Al6TeO12 (R-3) by hybrid DFT (HSE06) -> ΔE_f -2.58 eV/atom
tetragonal barium tungsten oxide by DFT (LDA) -> ΔE_f -2.95 eV/atom; vs measured: formation enthalpy -407.7 kcal/mol (298 K)